DFT results

With r2SCAN+rVV10, we obtain for a free-standing (100) film of 3 cation layers cut from antipolar orthorhombic (Pbca) Hf0.5Zr0.5O2 (indexed on a 10.0 × 5.2 × 5.1 Å cell, Hf and Zr in alternate planes, bare) (remark: not checked against measurements; it may have no barrier to the lower form; only metastable) a ⟨M–O⟩ bond length of 2-coordinated O at the lower-vacuum-level termination of 1.98 Å, a mean Bader partial charge of O with cation coordination number 2 at the lower-vacuum-level termination of -1.23 e, a ⟨M–O⟩ bond length of 4-coordinated O at the lower-vacuum-level termination of 2.23 Å and a mean Bader partial charge of O with cation coordination number 4 at the lower-vacuum-level termination of -1.37 e.

With r2SCAN+rVV10, we obtain for a free-standing (010) slab of polar orthorhombic (Pca21) HfO2 with 7 cation layers (bare slab, polar direction along c) (remark: not checked against measurements) a mean M–(μ_2-O) bond distance on the face with the higher vacuum energy level of 1.98 Å, a mean net atomic charge from Bader analysis for oxygen bonded to 2 cations at the surface with the higher vacuum energy level of -1.23 e, a mean M–(μ_4-O) bond distance on the face with the higher vacuum energy level of 2.21 Å and a mean net atomic charge from Bader analysis for oxygen bonded to 4 cations at the surface with the higher vacuum energy level of -1.36 e.